r2SCAN meta-GGA gives a neutral Se vacancy (site 2 of 2) in La4Cu4O4SSe3 (space group P4mm) (32-atom cell, from the pure elements) an E_form of 3.00 eV.
MACE-MPA-0 (machine-learned potential) predicts that a neutral phosphorus monovacancy (V_P) in KNa2PO3S (space group Cm) (32-atom cell, from the pure elements) has an E_form of 4.76 eV.